DFT results

titanium aluminide in P4/mmm, bromine trapped by the titanium vacancy, Br coordinated by 4 Ti and 8 Al by r²SCAN (remark: not checked against measurements; run without spin, though r2SCAN would give the crystal moments) -> ZPE-uncorrected E_bind(Br_i–vacancy) with attraction taken as positive 3.69 eV, vacancy trapping energy of interstitial bromine with zero-point correction (positive when trapping is favorable) 3.71 eV